Calculated properties

## SnHgK2Se4 (space group I-42m, no. 121)
SG4 results
computed smallest direct gap: 1.565 eV

## BiAlO3 (space group C2/m, no. 12), (001)-plane biaxial strain: +1%
DFT-PBEsol results
volume: 12.2 Å³ per atom

## CdSiP2 (space group I-42d), +1.5% uniaxial strain along [100]
r2SCAN+D3(BJ) results
computed smallest direct gap: 1.508 eV
observed: unstrained CdSiP2 (chalcopyrite, I-42d): smallest direct gap 2.75 eV (300 K, electroreflectance)

## ordered Cs0.25K0.75H (space group I4/mmm, no. 139), (001)-plane biaxial strain: +1.6%
DFT-r2SCAN results
strain normal to the (001) plane: -0.496 %

## C2ClNO (space group P-1, no. 2), under 1.5 GPa pressure
rVV10 results
remark: without LO-TO splitting
top optical phonon: 2226 cm⁻¹

## PtSn2Se6 (space group P-31m, no. 162)
rVV10 results
remark: without LO-TO splitting
top optical phonon: 212 cm⁻¹

## Al3FeZrY (space group R3m, no. 160)
PET-OMat-S (machine-learned potential) results
volume: 17.9 Å³ per atom

## half-Heusler MgCuSb (space group F-43m)
r2SCAN+D4 results
density of states within about 0.4 eV of the Fermi level: 0.097 states/eV per atom

## RuWMo4 (space group P4/mmm, no. 123)
OFR2 results
remark: doubtful: it includes the strain energy of another functional's geometry
energy of formation: 0.11 eV per atom

## GaMn3Hf2 (space group R-3m, no. 166), (0001) in-plane biaxial strain of +1%, no out-of-plane cell relaxation
DFT-PBEsol results
lowest optical phonon at the zone centre (negative if imaginary): 99.68 cm⁻¹

## TiCu2Ag2Se4 (space group I-42m, no. 121), cell parameters taken from Ag2Cu2TiS4
DFT-HSE06 results
computed smallest direct gap: 2.442 eV

## Cd4RbP2As (space group R-3m, no. 166), (0001)-plane biaxial strain: +1%
DFT-PBEsol results
remark: without LO-TO splitting
top optical phonon: 272 cm⁻¹

## In4P3Sb (space group Pmm2), on the lattice of In4As3Sb
DFT-PBEsol results
lowest optical phonon at the zone centre (negative if imaginary): 48.08 cm⁻¹

## AlCdCuSe3 (space group Cm, no. 8)
DFT (LDA) results
volume: 22.8 Å³ per atom

## VNi2Si3 (space group P-4m2)
DFT-r2SCAN results
energy of formation: -0.35 eV per atom

## Ga7As5Sb2 (space group I-4m2, no. 119)
PET-OMat-S (machine-learned potential) results
volume: 25.5 Å³ per atom